Simulation summary

orthorhombic ScCuSrTe3 in #63, (011)-oriented surface by band alignment (HSE06, as a correction to r²SCAN+rVV10) → HER driving force of conduction-band electrons at pH 7 from HSE06 -0.32 eV, HSE06 driving force for water oxidation at pH 7 -0.14 eV, minimum HSE06 band-edge margin of the lowest-energy surface for straddling the water redox potentials at neutral pH -0.32 eV